tetragonal Ag2HgGeS4 (I-42m), V(Ge) defect, at the chemical potential limit most favorable to the defect
functional: r2SCAN with HSE06 band edges
remark: further charges may be stable
formation energy E_f of the defect with charge -3 for a Fermi level at the top of the valence band: 6.15 eV
formation energy E_f of the defect with charge -4 for a Fermi level at the top of the valence band: 7.80 eV

monoclinic barium trimolybdate (P2_1/c), K(Ba) defect, at the chemical potential limit most favorable to the defect
functional: r2SCAN with HSE06 band edges
remark: further charges may be stable
E_form (EF at midgap): 0.91 eV

Tl4V2O7 (P-3m1), (10-11) surface, ending in 2 O over Tl, from the bulk band edges
functional: r2SCAN meta-GGA
electron affinity (EA): 3.2 eV

(001)-oriented tetragonal In2AlSb3 surface (I-4m2), terminated by half a plane of In over Sb and In, from the bulk band edges
functional: HSE06 hybrid DFT
valence band maximum below the vacuum level: 4.6 eV